Calculated properties

SiF2I adsorbed on Co/Si-terminated CoSi(100) was studied in rev-vdW-DF2, where its net Bader charge of the adsorbate equals -0.11 e, its work function shift on adsorption at 1 adsorbate per 1.17 nm² equals 0.52 eV and its wavenumber of the stiffest harmonic adsorbate mode equals 838 1/cm. Within r2SCAN+rVV10, Hf(NMe2)4 adsorbed on chlorinated monoclinic HfO2(-111), with 2.3 terminal Cl and 6.9 bridging Cl per nm² (coverage 0.76 per nm², intact) is found to have a net Bader charge of the adsorbate of 0.05 e and a vacuum level shift upon adsorption of -0.16 eV. Within r2SCAN+rVV10, CF3COOH adsorbed on bare cubic TaN(100), distorted (coverage 0.65 per nm², intact) (remark: the thin slab distorts; the surface is metastable, as it has a lower form) is found to have a net Bader charge of the adsorbate of -1.25 e and a Δφ upon adsorption of 0.51 eV. pyridine adsorbed on Si(111), with one H on each top Si atom (coverage 0.87 per nm², intact) was studied in r2SCAN+rVV10, where its net Bader charge of the adsorbate equals 0.00 e and its vacuum level shift upon adsorption equals -0.28 eV. Within r2SCAN+rVV10, CHF3 adsorbed on TiN(111), with a full layer of NH in the places of the next N (coverage 1.08 per nm², intact) (remark: an idealized termination) is found to have a net Bader charge of the adsorbate of -0.04 e and a Δφ upon adsorption of 0.71 eV. Within r2SCAN+rVV10, AlMe3 adsorbed on bare WC(0001), ending in W (coverage 1.14 per nm², intact) (remark: at best metastable, as a reacted form is lower in r2SCAN+rVV10; some Bader basins are ill defined) is found to have a net Bader charge of the adsorbate of -0.19 e. CH3N(C)CH3 adsorbed on CoAl(110) exposing both Al and Co atoms was studied in rev-vdW-DF2, where its net Bader charge of the adsorbate equals -0.51 e, its work function shift on adsorption at 1 adsorbate per 0.91 nm² equals -1.06 eV and its wavenumber of the stiffest harmonic adsorbate mode equals 3040 1/cm. SiH(CH3)2 on Ru(0001) was studied in rev-vdW-DF2, where its net Bader charge of the adsorbate equals 0.21 e, its work function shift on adsorption at 1 adsorbate per 1.02 nm² equals -0.67 eV and its wavenumber of the stiffest harmonic adsorbate mode equals 3020 1/cm. HI adsorbed on Mo(110) precovered with 8.9 Cl per nm² (1.12 nm² cell) was studied in rev-vdW-DF2, where its net Bader charge of the adsorbate equals 0.00 e, its work function shift upon adsorption equals 0.09 eV and its wavenumber of the stiffest harmonic adsorbate mode equals 2161 1/cm. atomic Cl adsorbed on a free sheet of graphene (coverage 0.77 per nm²) was studied in r2SCAN+rVV10, where its net Bader charge of the adsorbate equals -0.49 e, its Δφ upon adsorption equals 1.80 eV and its absolute Hirshfeld spin moment of the adsorbate equals 0.43 Bohr magnetons. Within r2SCAN+rVV10, RuCp2 adsorbed on amorphous Si3N4 with 4.3 NH2 and 4.3 NH per nm² (coverage 0.86 per nm², intact) (remark: one small patch, and a learned potential made the glass; the surface is metastable, as it has a lower form) is found to have a net Bader charge of the adsorbate of 0.00 e and a vacuum level shift upon adsorption of -0.13 eV. CCHCHC(C)CC adsorbed on Ir(211) was studied in rev-vdW-DF2, where its net Bader charge of the adsorbate equals -1.00 e, its work function shift on adsorption at 1 adsorbate per 1.09 nm² equals -0.49 eV and its wavenumber of the stiffest harmonic adsorbate mode equals 3086 1/cm.